We ran DFT (r2SCAN) on BaIr2GaGe (P4/nmm) and found that its unscreened plasma frequency is 3.74 eV, its √⟨v_F²⟩ is 5.47 ×10⁵ m/s, its electrical resistivity times electron MFP is 19.8 ×10⁻¹⁶ Ω m², its minimum plasma frequency is 3.47 eV, its largest principal plasma frequency is 3.86 eV and its resistivity × MFP along the best axis is 18.3 ×10⁻¹⁶ Ω m².